Calculated properties

Formula, System, Theory, Mean length of the Pb atom's bonds to the host (in the top atomic layer) [Å], Mean length of the Pb atom's bonds to the host (in the second atomic layer) [Å], Mean length of the Pb atom's bonds to the host (in the third atomic layer (between the dimer rows)) [Å], Mean length of the Pb atom's bonds to the host (in the third atomic layer (under a dimer row)) [Å], Mean length of the Pb atom's bonds to the host (in the fourth atomic layer (between the dimer rows)) [Å], Mean length of the Pb atom's bonds to the host (in the fourth atomic layer (under a dimer row)) [Å]
Cl-covered Ge(001)-2×1, "neutral Pb atom on Ge's site, 1.28 nm² cell", r2SCAN+rVV10, 2.71, 2.68, 2.65, 2.66, 2.65, 2.62